zinc-blende CdTe in F-43m, Au on Cd's site, net spin 1 μB at charge 0 and 0 μB at charge -1 by DD-r2SCAN => mass-weighted structural difference ΔQ = (Σ m$_i$ ΔR_i²)^½ between charge states 0 and -1 3.97 amu^½ Å, max. atomic displacement, 0/-1 0.09 Å
diamond cubic elemental silicon, pair made of Al on a lattice site and Pt on a lattice site (Al$_\text{Si}$–Pt$_\text{Si}$), M$_{tot}$ = 1 μ_B at q = 0, M$_{tot}$ = 0 μ_B at q = -1 by DD-r2SCAN (remark: the spin is unsure) => mass-weighted structural difference ΔQ = (Σ m$_i$ ΔR_i²)^½ between charge states 0 and -1 2.49 amu^½ Å, max. atomic displacement, 0/-1 0.13 Å